{"compound": "In3Se2", "space_group": "R-3m", "system": "(10-11) surface, 3.5 Å film", "method": "r2SCAN+D4", "remark": "doubtful", "vacuum work function [eV]": 4.14}
{"compound": "cubic Sr2TiTaO6", "space_group": "Fm-3m", "method": "optB86b-vdW", "density of states within about 0.4 eV of the Fermi energy [states/eV per atom]": 0.207}
{"compound": "monoclinic Au2Ag3", "space_group": "C2/m", "method": "EAM (force field)", "wavenumber of the lowest-lying optical phonon at the Brillouin zone centre (negative if imaginary) [cm-1]": 84.11}
{"compound": "tetragonal Nb8CN4", "space_group": "P4/mmm", "method": "DFT-LDA", "density of states within about 0.4 eV of the Fermi energy [states/eV per atom]": 0.590}
{"compound": "tetragonal PdPtGe", "space_group": "I-4m2", "system": "Co on the Pt site, 25% Co substitution", "method": "r²SCAN", "density of states within about 0.4 eV of the Fermi energy [states/eV per atom]": 0.366}
{"compound": "Pd4Au5", "system": "(100)-oriented slab, thickness ≈ 8 Å, indexed as {110} in the underlying cubic cell, Cu substituted for the outermost Au", "method": "HSE12s+SOC", "density of states within about 0.2 eV of the Fermi energy [states/eV per atom]": 0.362}
{"compound": "rhombohedral ScIn2AlN4(11-20) surface", "space_group": "R3m", "system": "6.3 Å slab", "method": "WC", "remark": "doubtful: it includes the strain energy of another functional's geometry", "surface energy per unit area [J m-2]": 2.03}
{"compound": "tetragonal YNi2Cu4(1 0 1) surface", "space_group": "I4/mmm", "system": "3.8 Å slab", "method": "HSE12s+SOC", "remark": "doubtful: it includes the strain energy of another functional's geometry", "surface energy per unit area [J m-2]": 1.55}